First-principles data

* Pd$_3$Ni$_3$GeSi$_2$ (space group P$\bar{6}$): r2SCAN ρ$_{ab}$ (phonon-limited, 300 K) 18.22 μΩ·cm, ρ$_{ph}$(300 K) along c 18.46 μΩ·cm, electron-phonon coupling strength λ 0.218, mean free path l$_e$ of conduction electrons at 300 K 12.30 nm
* ZrCuSn (space group P63mc): r2SCAN ρ$_{ab}$ (phonon-limited, 300 K) 102.5 μΩ·cm, ρ$_{ph}$(300 K) along c 20.88 μΩ·cm, electron-phonon coupling strength λ 0.324, mean free path l$_e$ of conduction electrons at 300 K 6.310 nm
* TiCu$_4$ (space group I4/m): r2SCAN ρ$_{ab}$ (phonon-limited, 300 K) 25.64 μΩ·cm, ρ$_{ph}$(300 K) along c 13.21 μΩ·cm, electron-phonon coupling strength λ 0.160, mean free path l$_e$ of conduction electrons at 300 K 11.87 nm
* In$_2$GaTe$_2$Se (space group P$\bar{3}$m1): r2SCAN ρ$_{ab}$ (phonon-limited, 300 K) 37.08 μΩ·cm, ρ$_{ph}$(300 K) along c 42.58 μΩ·cm, electron-phonon coupling strength λ 1.016, mean free path l$_e$ of conduction electrons at 300 K 3.628 nm
* LaNi$_2$Mg (space group R$\bar{3}$m), constrained to the LaNi$_2$In lattice: PBEsol ρ$_{ab}$ (phonon-limited, 300 K) 22.37 μΩ·cm, ρ$_{ph}$(300 K) along c 55.34 μΩ·cm, electron-phonon coupling strength λ 0.341, mean free path l$_e$ of conduction electrons at 300 K 5.387 nm
* YCoAl$_5$ (space group P4/mmm), constrained to the ScCoAl$_5$ lattice: PBEsol ρ$_{ab}$ (phonon-limited, 300 K) 6.589 μΩ·cm, ρ$_{ph}$(300 K) along c 18.04 μΩ·cm, electron-phonon coupling strength λ 0.169, mean free path l$_e$ of conduction electrons at 300 K 20.12 nm
* HfNbGaC (space group P$\bar{3}$m1): r2SCAN ρ$_{ab}$ (phonon-limited, 300 K) 40.02 μΩ·cm, ρ$_{ph}$(300 K) along c 39.30 μΩ·cm, electron-phonon coupling strength λ 0.342, mean free path l$_e$ of conduction electrons at 300 K 7.207 nm
* Nb$_4$SiC$_2$P (space group P$\bar{6}$m2): r2SCAN ρ$_{ab}$ (phonon-limited, 300 K) 26.21 μΩ·cm, ρ$_{ph}$(300 K) along c 21.35 μΩ·cm, electron-phonon coupling strength λ 0.429, mean free path l$_e$ of conduction electrons at 300 K 7.265 nm
* HfTiB$_4$ (space group P6/mmm), 2/2 SL: PBEsol ρ$_{ab}$ (phonon-limited, 300 K) 5.561 μΩ·cm, ρ$_{ph}$(300 K) along c 7.877 μΩ·cm, electron-phonon coupling strength λ 0.130, mean free path l$_e$ of conduction electrons at 300 K 40.14 nm
* TaV$_2$ (space group I4/mmm), constrained to the ZrV$_2$ lattice: PBEsol (remark: doubtful) ρ$_{ab}$ (phonon-limited, 300 K) 39.70 μΩ·cm, ρ$_{ph}$(300 K) along c 78.85 μΩ·cm, electron-phonon coupling strength λ 1.452, mean free path l$_e$ of conduction electrons at 300 K 1.343 nm
* Ti$_2$Cu$_2$Si$_2$AsP (space group P4mm): r2SCAN ρ$_{ab}$ (phonon-limited, 300 K) 19.23 μΩ·cm, ρ$_{ph}$(300 K) along c 50.57 μΩ·cm, electron-phonon coupling strength λ 0.224, mean free path l$_e$ of conduction electrons at 300 K 11.10 nm
* Mg$_2$TaIn (space group P4/mmm), constrained to the Mg$_2$HfIn lattice: PBEsol ρ$_{ab}$ (phonon-limited, 300 K) 15.72 μΩ·cm, ρ$_{ph}$(300 K) along c 15.45 μΩ·cm, electron-phonon coupling strength λ 0.173, mean free path l$_e$ of conduction electrons at 300 K 13.14 nm
* PdNiSn$_4$ (space group P4/mmm), constrained to the PdAuSn$_4$ lattice: PBEsol ρ$_{ab}$ (phonon-limited, 300 K) 17.09 μΩ·cm, ρ$_{ph}$(300 K) along c 22.12 μΩ·cm, electron-phonon coupling strength λ 0.529, mean free path l$_e$ of conduction electrons at 300 K 6.899 nm
* SrCa (space group R$\bar{3}$m), constrained to the BaCa lattice: PBEsol ρ$_{ab}$ (phonon-limited, 300 K) 23.75 μΩ·cm, ρ$_{ph}$(300 K) along c 21.29 μΩ·cm, electron-phonon coupling strength λ 0.232, mean free path l$_e$ of conduction electrons at 300 K 12.04 nm
* BaAuSiGe$_2$ (space group I4mm): PBEsol ρ$_{ab}$ (phonon-limited, 300 K) 12.80 μΩ·cm, ρ$_{ph}$(300 K) along c 58.97 μΩ·cm, electron-phonon coupling strength λ 0.367, mean free path l$_e$ of conduction electrons at 300 K 11.07 nm
* AuPd3 (space group I4/mmm): r2SCAN ρ$_{ab}$ (phonon-limited, 300 K) 10.83 μΩ·cm, ρ$_{ph}$(300 K) along c 15.91 μΩ·cm, electron-phonon coupling strength λ 0.298, mean free path l$_e$ of conduction electrons at 300 K 11.93 nm
* YCuAl (space group P$\bar{6}$2m): PBEsol ρ$_{ab}$ (phonon-limited, 300 K) 39.99 μΩ·cm, ρ$_{ph}$(300 K) along c 15.38 μΩ·cm, electron-phonon coupling strength λ 0.278, mean free path l$_e$ of conduction electrons at 300 K 7.205 nm
* Zr$_3$IrCuNiAl$_3$ (space group P$\bar{6}$): r2SCAN ρ$_{ab}$ (phonon-limited, 300 K) 455.2 μΩ·cm, ρ$_{ph}$(300 K) along c 16.97 μΩ·cm, electron-phonon coupling strength λ 0.325, mean free path l$_e$ of conduction electrons at 300 K 7.290 nm
* Ta$_3$ZrVN$_5$ (space group P3m1), constrained to the Ta$_3$NbVN$_5$ lattice: r2SCAN ρ$_{ab}$ (phonon-limited, 300 K) 19.75 μΩ·cm, ρ$_{ph}$(300 K) along c 110.1 μΩ·cm, electron-phonon coupling strength λ 0.278, mean free path l$_e$ of conduction electrons at 300 K 15.50 nm
* YRuZnSi$_2$ (space group I$\bar{4}$m2): r2SCAN ρ$_{ab}$ (phonon-limited, 300 K) 59.95 μΩ·cm, ρ$_{ph}$(300 K) along c 46.28 μΩ·cm, electron-phonon coupling strength λ 0.721, mean free path l$_e$ of conduction electrons at 300 K 2.905 nm
* MoAu$_3$ (space group P6$_3$/mmc), constrained to the MoIr$_3$ lattice: PBEsol ρ$_{ab}$ (phonon-limited, 300 K) 34.99 μΩ·cm, ρ$_{ph}$(300 K) along c 49.33 μΩ·cm, electron-phonon coupling strength λ 0.346, mean free path l$_e$ of conduction electrons at 300 K 3.749 nm
* MgAg3 (space group P63/mmc): r2SCAN ρ$_{ab}$ (phonon-limited, 300 K) 3.800 μΩ·cm, ρ$_{ph}$(300 K) along c 2.901 μΩ·cm, electron-phonon coupling strength λ 0.193, mean free path l$_e$ of conduction electrons at 300 K 30.59 nm
* Ti$_6$Al$_2$C (space group P$\bar{6}$2m), constrained to the Ti$_6$Ga$_2$C lattice: PBEsol ρ$_{ab}$ (phonon-limited, 300 K) 203.6 μΩ·cm, ρ$_{ph}$(300 K) along c 22.11 μΩ·cm, electron-phonon coupling strength λ 0.340, mean free path l$_e$ of conduction electrons at 300 K 2.922 nm
* Ba$_2$CuAu (space group R3m): r2SCAN ρ$_{ab}$ (phonon-limited, 300 K) 35.41 μΩ·cm, ρ$_{ph}$(300 K) along c 32.03 μΩ·cm, electron-phonon coupling strength λ 0.154, mean free path l$_e$ of conduction electrons at 300 K 11.54 nm